Simulation summary

According to HSE06-D3(BJ)//r2SCAN+rVV10, the reaction Sn-O-H* + SiH3(NiPr2) → Sn-O-SiH3* + HNiPr2 (next cycle's ligand exchange; following O-H* + SnCl4 → O-SnCl3* + HCl and then O-SnCl3* + H2O → O-SnCl2(OH)* + HCl and then O-SnCl2(OH)* + H2O → O-SnCl(OH)2* + HCl and then O-SnCl(OH)2* + H2O → O-Sn(OH)3* + HCl; the grafted Sn is bonded to one O and one OH of the surface) on (101)-oriented alpha-cristobalite SiO2 with a silanol number of 4.9 OH/nm2 (all single silanols) (1.63 nm² cell) (remark: r2SCAN+rVV10 missed its lab check on barriers; a barrierless path may exist; the starting surface has a lower form) has an activation barrier (from the adsorbed state) of 0.18 eV and a transition-state energy (relative to the separated reactants) of -0.63 eV.